Computed values

1. homogeneous gas reaction in which RhCl(PF3) oxidatively adds H2S to afford RhH(SH)Cl(PF3): ωB97X-D3(BJ) q_Hirshfeld(Rh) in the first reactant 0.35 e, internuclear distance of the reacting S–H bond in the second reactant 1.34 Å, S-H Mayer BO (reacting bond, reactant 2) 0.99, Hirshfeld charge on S in the second reactant -0.13 e
2. gas-phase oxidative addition of CH3CH2I to Rh(Me-amd)(CO), giving Rh(Me-amd)(C2H5)I(CO), Me-amd: N,N'-dimethylacetamidinate: ωB97X-D3(BJ) q_Hirshfeld(Rh) in the first reactant 0.21 e, internuclear distance of the reacting C–I bond in the second reactant 2.13 Å, C-I Mayer BO (reacting bond, reactant 2) 1.03, q(C) (Hirshfeld, reacting atom of reactant 2) -0.08 e